sinoite (disilicon dinitride oxide), F(i)
functional: DD-RSH-CAM
nearest-neighbour F–N distance, charge state +1: 1.41 Å
nearest-neighbour F–Si distance, charge state -1: 1.69 Å

InN (indium(III) nitride), F(i)
functional: DD-RSH-CAM
nearest-neighbour F–N distance, charge state +1: 1.53 Å
nearest-neighbour F–In distance, charge state -1: 2.20 Å

BN (F-43m), interstitial F
functional: DD-RSH-CAM
nearest-neighbour F–N distance, charge state +1: 1.34 Å
nearest-neighbour F–B distance, charge state 0: 1.28 Å
nearest-neighbour F–B distance, charge state -1: 1.58 Å